Computed values

[r²SCAN] Sn2SiGe3 [Cm, No. 8] (remark: doubtful: it includes the strain energy of another functional's geometry): enthalpy of formation = 0.07 eV/atom
[PBE+U] AgCoFeF6 [P4_2nm, No. 102]: enthalpy of formation = -2.22 eV/atom
[PET-OMat-S (machine-learned potential)] ordered Nb0.5Ta0.5Si2 [F222, No. 22]: enthalpy of formation = -0.51 eV/atom
[TPSS] SnGe2O6 [C2, No. 5]: enthalpy of formation = -1.52 eV/atom